Simulation summary

Calculations on Br4CsHgRb (P2_1/m) with r2SCAN+rVV10 yield a nearest-neighbour Hg–Br distance of 2.58 Å, a nearest-neighbour Rb–Br distance of 3.48 Å and a nearest-neighbour Cs–Br distance of 3.55 Å.
With r²SCAN, we obtain for SrCaPb (Pnma) a √⟨u²⟩ per Cartesian component for Sr at 0 K of 0.050 Å, a √⟨u²⟩ per Cartesian component for Ca at 0 K of 0.056 Å and a √⟨u²⟩ per Cartesian component for Pb at 0 K of 0.038 Å.
Calculations on BaMnS3Sr (Pnma) with r2SCAN+rVV10 yield a √⟨u²⟩ per Cartesian component for Ba at 0 K of 0.038 Å, a √⟨u²⟩ per Cartesian component for Sr at 0 K of 0.046 Å, a √⟨u²⟩ per Cartesian component for Mn at 0 K of 0.048 Å and a √⟨u²⟩ per Cartesian component for S at 0 K of 0.054 Å.
With r²SCAN, we obtain for HgMgS2 (R3m) a largest longitudinal component of the piezoelectric stress tensor in any direction of 0.52 C/m2, a highest longitudinal piezoelectric charge constant d of 10.6 pC/N, a maximum piezoelectric strain constant in shear of 19.9 pC/N, a hydrostatic piezoelectric strain coefficient (magnitude) of 0.4 pC/N, a longitudinal g_max of 96.2 mV m/N and a highest thickness coupling coefficient k_t² of 2.7 %.